Calculated properties

According to scalar-relativistic LDA, a free pair of neutral arsenic and thallium atoms (lowest-energy state found, with respect to the isolated atoms) (remark: not checked against measurements) has an interaction energy (0.8 Å apart) of 582.5 eV, an interaction energy (0.9 Å apart) of 356.4 eV and an interaction energy (1 Å apart) of 219.2 eV.
According to scalar-relativistic Hartree-Fock, a free pair of neutral lithium and iron atoms (lowest-energy state found, with respect to the isolated atoms) (remark: not checked against measurements) has an interaction energy (0.07 Å apart) of 9746.4 eV, an interaction energy (0.1 Å apart) of 5740.4 eV, an interaction energy (0.125 Å apart) of 4033.5 eV, an interaction energy (0.15 Å apart) of 2974.6 eV, an interaction energy (0.2 Å apart) of 1749.7 eV and an interaction energy (0.25 Å apart) of 1090.4 eV.
At the DD-PBE0 on HSE06 geometries level, N on O's site next to N on O's site in wurtzite ZnO (P63mc) (charge +1, spin 1/2, about C1 symmetry, nucleus: Zn with 3 O at 1.95 to 2.00 Å and 1 Zn at 2.57 Å, 5.25 Å from the atom with the most spin) (remark: this charge is never the stable one; the isotropic part lacks core polarization) shows an isotropic ⁶⁷Zn hyperfine coupling a of 30.2 MHz and an axial ⁶⁷Zn hyperfine coupling b (A∥ = a + 2b) of 0.86 MHz.
According to RPBE + harmonic transition-state theory on rescaled rev-vdW-DF2 geometries and vibrations, inward diffusion of H at the Cu(110) surface (1.8 H atoms/nm², from its most stable site up to 2.15 Å deep to that 2.15 to 4.3 Å deep, no tunneling) has a log10 of the rate constant in s⁻¹ (200 °C) of 8.3, a log10 of the rate constant in s⁻¹ (300 °C) of 9.1 and a log10 of the rate constant in s⁻¹ (400 °C) of 9.7.
According to HSE06 ΔSCF on r2SCAN geometries, the S_O–V_Si center in α-quartz silicon dioxide (charge 0, atom: S with 2 O at 1.62 Å and 1 Si at 2.47 Å, part of the defect) (remark: such values missed their lab check, which had only other elements) has a core-level S 2p binding-energy shift (relative to S on O's site at charge 0) of 4.46 eV.
According to r2SCAN+rVV10, bis(ethylcyclopentadienyl)ruthenium adsorbed on a full inhibitor layer of hexamethyldisilazane (bound by SiMe3(NHSiMe3) → Si2C6H18N* + ½ H2; 1.7 per nm²) on pristine (100) surface of TiN (1.78 nm² periodic slab model) (remark: not checked against measurements; its electronic state is in doubt) has a molecular adsorption energy (negative if bound) of -1.05 eV.
According to DFT-PBEsol, TiO2 (anatase) ((112) thin film, 0% in-plane biaxial strain, I41/amd, ideal anatase setting with a ≤ b, single domain, clamped cell, 0 K) (remark: the same calculation in r2SCAN+rVV10 missed its lab check) has a permittivity between fields of ±1 MV/cm (normal to the film) of 54.7, a polarization induced by 1 MV/cm (normal to the film) of 4.76 μC/cm² and an energy density stored at 1 MV/cm (normal to the film) of 2.39 J/cm³.
According to B2GP-PLYP-D3(BJ)//ωB97X-D3(BJ), the gas-phase dissociative electron attachment e⁻ + ReO2(NMe2) → ReO2 + NMe2⁻ (remark: not checked against measurements) has a thermochemical threshold energy at 0 K of 4.27 eV.
At the RPBE//r2SCAN+rVV10 level, the reaction HCl(g) → Cl(surface) + 1/2 H2(g) on single-layer MoS2 with 11.5 adsorbed Cl atoms per nm² (in-plane supercell area: 1.40 nm2) (remark: not checked against measurements; a rebuilt layer, which a real surface needn't reach) shows a mean reaction energy (from zero up to this coverage) of 1.23 eV.
According to DFT (r2SCAN), a Pbcn-phase HfO2 supercell with 3.12 La and 3.12 Al substituents per 100 cation sites and 1.56 charge-compensating vacancies per 100 O sites (fully relaxed, single Hf30LaAlO63 SQS) (remark: not checked against measurements) has a computed band gap (counting any defect levels) of 3.9 eV.
According to rev-vdW-DF2//r2SCAN+rVV10, the reaction BuPO3H2 → O2P(OH)Bu* + H* (by O-H scission, on the surface's metal atoms; BuPO3H2 = butylphosphonic acid) on bare cubic TaN(100), distorted (1.54 nm² cell) (remark: not checked against measurements; a structure isn't fully relaxed; its electronic state is in doubt; the ideal slab's distortion is peculiar to this cell) has a reaction energy (from the separated reactants to the adsorbed products) of -4.14 eV.
At the rev-vdW-DF2//r2SCAN+rVV10 level, the reaction Ni* + CH3OH(g) → Ni(OCH3)* + H* (on O) at a top Ni atom (originally bonded to 5 O) on unpassivated NiO(100) surface (in-plane supercell area: 1.38 nm2) (remark: not checked against measurements) shows a reaction energy of the ligand's uptake of 0.14 eV.
According to transition-state theory with Eckart tunneling on r2SCAN-D4//ωB97X-D3(BJ), the gas-phase reaction MoOF4 + Si(NH2)(OSiH3)3 → Mo(NHSi(OSiH3)3)(OH)F4 (second reactant: a molecular model of an amino group on oxide; surface modeled: silicon oxynitride) (remark: not checked against measurements) has a log10 of the rate constant in cm³ molecule⁻¹ s⁻¹ (100 °C, high-pressure limit) of -32.2, a log10 of the rate constant in cm³ molecule⁻¹ s⁻¹ (200 °C, high-pressure limit) of -29.1, a log10 of the rate constant in cm³ molecule⁻¹ s⁻¹ (300 °C, high-pressure limit) of -27.0 and a log10 of the rate constant in cm³ molecule⁻¹ s⁻¹ (400 °C, high-pressure limit) of -25.4.
According to TASK, an O vacancy decorated with 2 H near the interface of amorphous SiO2 on amorphous InGaZnO4 (model no. 2) (0.5 Å into the a-SiO2 from interface 2) (remark: one site in one model; the passivant doesn't stay bonded at the defect; includes a wider rearrangement of the stack; the same calculation in HSE06 missed its lab check) has a transition level above valence band of amorphous InGaZnO4 (+4/+2) of 0.56 eV.
At the r2SCAN with HSE06 band edges level, W_Ta in B-tantala (under the most favourable growth conditions for the dopant, Δμ_W = 0 eV and Δμ_Ta = -2.79 eV relative to the elemental phases) (remark: not checked against measurements) shows a formation energy with Fermi level at valence band top (charge +1) of -2.94 eV, a formation energy with Fermi level at valence band top (charge 0) of 0.70 eV, a formation energy with Fermi level at valence band top (charge -1) of 4.73 eV, a formation energy with Fermi level at valence band top (charge -2) of 8.97 eV, a formation energy with Fermi level at valence band top (charge -3) of 13.52 eV and a formation energy with Fermi level in mid gap of -0.56 eV.
According to a collision-limit estimate on r2SCAN-D4//PBE0-D3(BJ), the gas-phase reaction MgCp(NiPr2) → MgCp + NiPr2 (remark: not checked against measurements) has a log10 of an upper bound on the high-pressure rate constant in s⁻¹ (200 °C) of -11.5, a log10 of an upper bound on the high-pressure rate constant in s⁻¹ (300 °C) of -6.2 and a log10 of an upper bound on the high-pressure rate constant in s⁻¹ (400 °C) of -2.5.
According to HSE06 ΔSCF on r2SCAN+rVV10 geometries, a C atom (bonded to 2 H, C and In) of gaseous (3-dimethylaminopropyl)dimethylindium (InMe2(dmp)) (in the isolated-molecule limit) (remark: its lab check passed, but lacked some of these elements) has a core-level C 1s binding energy (from the vacuum level, calibrated to one measured line) of 288.83 eV and a core-level C 1s binding-energy shift (relative to C bonded to 4 H in gaseous CH4) of -2.01 eV.
At the dielectric-dependent range-separated hybrid r2SCAN level, Ta-for-W substitution in a freestanding 2H-phase WSe2 monolayer (remark: depends on the cell's size; a charge is only barely stable; such values missed their lab check) shows a transition level above valence band (+1/0) of 0.08 eV, a transition level below conduction band (+1/0) of 2.50 eV and a transition level relative to the vacuum level (+1/0) of -5.69 eV.
At the r2SCAN+rVV10//rev-vdW-DF2 level, the reaction Al(CH3)2BrCl* → Al(CH3)BrCl* + CH3* on Al-terminated Al3Ta(110) (remark: this method puts whole depositions too far uphill) shows a reaction energy (each species adsorbed separately) of -0.48 eV.
According to ωB97M-V//ωB97X-D3(BJ), the gas-phase dissociative ionization e⁻ + AlCl3(C2H4) → AlCl3⁺ + C2H4 + 2 e⁻ (remark: not checked against measurements) has a thermochemical threshold energy at 0 K of 11.96 eV.
According to detailed balance with unit sticking on rev-vdW-DF2, adsorbed HCHO on Rh(211) (remark: this method missed its lab check on binding energies) has a log10 of the desorption rate constant in s⁻¹ (200 °C) of 1.8, a log10 of the desorption rate constant in s⁻¹ (300 °C) of 4.4 and a log10 of the desorption rate constant in s⁻¹ (400 °C) of 6.1.
According to DFT (LDA), wurtzite GaN with Y on 33.3% of the cation sites ((0001) film at -3% biaxial strain, one quasi-random Ga32Y16N48 cell) (remark: not checked against measurements) has an electromechanical coupling kt² of 3.2 %.
According to DFT (r2SCAN), an O atom (bonded to 1 In, 1 Ga and 1 Zn at 1.84 to 2.15 Å) in amorphous 2:1:1 indium-gallium-zinc oxide (melt-quench model no. 4, without defects) (remark: such values missed their lab check; a learned potential made the glass) has a quadrupole coupling C_Q of ¹⁷O of 5.14 MHz and a field-gradient asymmetry η of 0.49.
At the r2SCAN+rVV10 level, the reaction Hf(OiPr)4 → Hf(OiPr)3* + OiPr* (Hf(OiPr)4 = tetraisopropoxohafnium) on a-WO3 with 4.1 OH/nm² (W native oxide model) (1.46 nm² periodic slab model) (remark: one patch of a glass that a learned potential made) shows a Hf-O distance at the transition state (a bond that the reaction forms) of 2.02 Å, a O-W distance at the transition state (a bond that the reaction forms) of 1.90 Å, a Hf-O distance at the transition state (a bond that the reaction breaks) of 2.99 Å and a lower bound on the transition state's imaginary frequency of 54 cm-1.